DFT results

r2SCAN gives Co on Si's site in 3C-SiC [F-43m] (net spin 4 μB at charge -1 and 3 μB at charge -2) (remark: the spin is unsure; such energies were too low in their lab check) a vertical defect-to-conduction-band transition energy, initial charge -2 of 0.21 eV and a vertical emission energy for recombination of a valence band hole with the defect in charge state -2 of 1.51 eV.

r2SCAN predicts that a B substitutional on Be in bromellite (BeO) (net spin 0 μB at charge -1 and 1 μB at charge -2) (remark: it has rearranged away from the named sites; one charge is never the lowest (negative U); such energies were too low in their lab check) has a vertical defect-to-conduction-band transition energy, initial charge -2 of 3.16 eV and a vertical emission energy for recombination of a valence band hole with the defect in charge state -2 of 5.39 eV.

HSE06 gives a Cl substitutional on O in monoclinic ZrO₂ (on the O site with 3 Zr neighbours at a mean 2.09 Å, net spin 1 μB at charge +2 and 0 μB at charge +1) (remark: one charge is never the lowest (negative U); the host also self-traps holes; such energies were too low in their lab check) an E_abs for hole photoemission to the valence band from q = +2 (vertical) of 1.83 eV.

HISS gives a Ni substitutional on Ti in anatase TiO₂ [I4₁/amd, No. 141] (net spin 2 μB at charge +2 and 1 μB at charge +1) (remark: the same atoms are lower as another defect; the host also self-traps holes; such values missed their lab check) an E_abs for hole photoemission to the valence band from q = +2 (vertical) of 2.52 eV.

HISS predicts that Ag on Zn's site next to a vacancy of O in wurtzite ZnO [P63mc] (net spin 0 μB at charge +1 and 1 μB at charge 0) (remark: one charge is never the lowest (negative U); such values missed their lab check) has a vertical defect-to-conduction-band transition energy, initial charge 0 of 2.27 eV and a vertical emission energy for recombination of a valence band hole with the defect in charge state 0 of 1.19 eV.

DD-r2SCAN gives a N substitutional on O paired with an O vacancy defect in monoclinic Ga₂O₃ (on the O site with 3 Ga neighbours at a mean 1.91 Å and the O site with 4 Ga neighbours at a mean 2.01 Å, net spin 0 μB at charge +1 and 1 μB at charge 0, in a metastable form at charge +1) (remark: one charge is never the lowest (negative U); such values missed their lab check) a vertical defect-to-conduction-band transition energy, initial charge 0 of 3.30 eV.

HISS gives a Ta substitutional on Hf in ordered Hf₀.₅Zr₀.₅O₂ [Pc, No. 7] (net spin 0 μB at charge -3 and 1 μB at charge -4) (remark: such values missed their lab check) a vertical defect-to-conduction-band transition energy, initial charge -4 of 1.59 eV.

r2SCAN predicts that a N substitutional on O paired with a Si substitutional on Ga in InGaZnO₄ [P2/m, No. 10] (with its cations ordered, on the O site with 2 Ga + 2 Zn neighbours at a mean 2.03 Å, net spin 1 μB at charge +1 and 0 μB at charge 0) (remark: such energies were too low in their lab check) has an E_abs for hole photoemission to the valence band from q = +1 (vertical) of 1.76 eV.